DFT results

DFT-PBEsol run on GdIr2Ga2 (I4/mmm), -1% uniaxial strain along [001] finished: lowest optical phonon at the zone centre (negative if imaginary) = 78.98 cm⁻¹
MS1 run on Ti2CSb (R-3m) finished: density of states within about 0.2 eV of the Fermi level = 0.818 states/eV per atom, mean Fermi velocity = 4.023 10⁵ m/s
PET-OMat-S (machine-learned potential) run on NaLiIn2Se4 (I-4) finished: formation energy = -0.84 eV/atom
r2SCAN+SOC run on W2Ru3Ag3 (Amm2) finished: volume = 15.4 Å³/atom
r2SCAN+SOC run on Na2InPS4 (I-42m) finished: hole mass (harmonic mean over directions) = 1.185 m_e
DFT-PBEsol run on Mg2ZnSe2Te (I-4m2) finished: bulk modulus = 48 GPa
DFT (LDA) run on VSiSb (P4/nmm) (remark: doubtful: it includes the strain energy of another functional's geometry) finished: formation energy = -0.36 eV/atom
DFT-HSE06 run on ZrTi3N2S2 (P3m1) finished: volume = 12.6 Å³/atom
DFT-PBEsol run on Li2AgAsS4 (I-42m) finished: volume = 20.3 Å³/atom
CHGNet 0.3.0 (machine-learned potential) run on Ti6SeO5 (P-62m), +1% biaxial strain in the (10-10) plane (remark: without LO-TO splitting) finished: highest zone-center phonon = 424 cm-1
DFT-PBEsol run on PdNiAs (P-62m) finished: density of states within about 0.2 eV of the Fermi level = 0.654 states/eV per atom
SevenNet-l3i5 (machine-learned potential) run on orthorhombic PtSi, +3% biaxial strain in the (100) plane, other dimensions held finished: lowest optical phonon at the zone centre (negative if imaginary) = -43.52 cm⁻¹
MACE-MPA-0 (machine-learned potential) run on Sc2SnSe (R-3m), on the lattice of Sc2GeSe finished: lowest optical phonon at the zone centre (negative if imaginary) = 148.9 cm⁻¹
DFT-r2SCAN run on Na2Tl2Se5S (Cm) (remark: doubtful: it relaxed to a cell whose proportions differ from the given one's by over 8%) finished: formation energy = -0.51 eV/atom
RS-DDH run on Na2LiRhH6 (P-3m1), +1.6% biaxial strain in the (0001) plane finished: computed smallest direct gap = 5.791 eV
DFT-PBEsol run on ferroelectric LiTaO3 (R3c), at 10 GPa finished: lowest optical phonon at the zone centre (negative if imaginary) = 148.9 cm⁻¹, mean lattice thermal conductivity at 300 K = 9.413 W/(m K), lattice thermal conductivity across the c axis at 300 K = 8.388 W/(m K), lattice thermal conductivity along the c axis at 300 K = 11.46 W/(m K), mean lattice thermal conductivity at 300 K with a single isotope of each element = 9.435 W/(m K) [experimental value: LiTaO3 (R3c) at ambient pressure: thermal conductivity = 4.4 W/(m K) (298 K), thermal conductivity = 4.2 W/(m K) (single crystal)]